Simulation summary

r²SCAN gives MnGa2 (P4/mmm) a shear elastic modulus of 46 GPa and an E of 115 GPa. r²SCAN+rVV10 gives BiInTe (P2_1/m, monoclinic) a ΔHf of -0.3 eV/atom.